* TiAlO3 [R3c]: LAK (remark: doubtful: it includes the strain energy of another functional's geometry) heat of formation -3.14 eV/atom
* triclinic ordered Mg$_{0.75}$Zn$_{0.25}$SiN$_{2}$ [P1, No. 1]: PET-OMAD-S (machine-learned potential) heat of formation -1.21 eV/atom
* trigonal GeSi$_{5}$C$_{6}$ [P3m1, No. 156], substitutional P impurity at the C site (PC) (site 6 of 6), on 1 of 24 sublattice sites: DFT (PBE) (remark: doubtful) cell spin magnetic moment 0.166 μB, largest on-site spin moment 0.005 μB
* trigonal In$_{3}$As$_{2}$Sb [P3m1, No. 156], substitutional S impurity at the Sb site (SSb), on 1 of 4 sublattice sites: DFT (PBEsol) theoretical energy of the lowest unoccupied state relative to the highest occupied state 0.000 eV
* monoclinic GeSi$_{2}$O$_{6}$ [C2, No. 5], substitutional Al impurity at the Si site (AlSi), 25% Al-doped: DFT-LDA theoretical max. energy gap near E$_{F}$ 4.003 eV, theoretical energy of the lowest unoccupied state relative to the highest occupied state 0.000 eV
* rhombohedral ScSbSe$_{2}$Te [R3m, No. 160], two-dimensional crystal, 2 monolayers: r2SCAN meta-GGA (remark: doubtful: the gap is so narrow that the bands may be crossed or inverted) theoretical direct gap E$_{g}$,dir 0.028 eV
* tetragonal MgPb$_{3}$O$_{4}$ [I4mm, No. 107]: DFT-LDA average volume per atom 18.0 Å^3/atom
* Ba5SrGaBiO2 [Pmm2]: r2SCAN meta-GGA (remark: doubtful: the cell and its end members may not have kept one structure) enthalpy of mixing ΔH$_{mix}$ from the P4/mmm end members Ba$_{6}$GaBiO$_{2}$ and Sr$_{6}$GaBiO$_{2}$ 9.263 meV atom⁻¹
* trigonal ordered Cd$_{0.5}$Hg$_{0.25}$Zn$_{0.25}$S [P3m1, No. 156]: DFT-LDA bulk modulus B$_{0}$ 71 GPa
* monoclinic In$_{6}$Se$_{3}$Te$_{2}$S [Cm, No. 8]: PBE+D3(BJ) average volume per atom 30.9 Å^3/atom
* cubic Co$_{2}$CrSi [Fm$\bar{3}$m, No. 225], neutral Cr-on-Co antisite defect (CrCo), 32-atom host supercell, chemical potentials taken from the elemental phases: DFT (PBE) (remark: doubtful: it includes the strain energy of another functional's geometry) ΔE$_{f}$ 0.21 eV
* monoclinic ZrO$_{2}$ [P2$_{1}$/c, No. 14], (100) facet, 5.1 Å thick: DFT (PBE) (remark: doubtful: it includes the strain energy of another functional's geometry) surface energy per unit area 1.33 J/m^2 [expt.: ZrO2 (monoclinic, P21/c): mean surface energy 2.9 J/m² (surface enthalpy, hydrated surface, averaged over facets, calorimetry on nanoparticles)]
* cubic Fe$_{2}$CoRh [Fm$\bar{3}$m, No. 225]: DFT (PBE) (remark: doubtful: it includes the strain energy of another functional's geometry) enthalpy of mixing ΔH$_{mix}$ from the Pm$\bar{3}$m end members FeRh and FeCo 26.54 meV atom⁻¹
* InGaAlN3 [P21], (100) surface, 9.8 Å film: HSE06@PBE conduction band minimum below the vacuum level 3.79 eV
* hexagonal In [P6$_{3}$/mmc, No. 194]: DFT (PBE) lattice constant a 3.383 Å, c lattice constant 11.11 Å, calculated density 6.925 g/cc, mean nearest-neighbor separation 3.383 Å, smallest interatomic separation 3.383 Å [expt.: In (distorted ccp, I4/mmm): density 7.31 g/cm³]
* orthorhombic Cs$_{2}$SnBr$_{3}$I$_{3}$ [Fmm2, No. 42]: DFT (PBE) calculated density 4.170 g/cc, mean nearest-neighbor separation 3.067 Å, lattice constant a 11.61 Å, unit-cell parameter b 11.71 Å, c lattice constant 11.77 Å, mean shortest distance from Br to any other atom 2.673 Å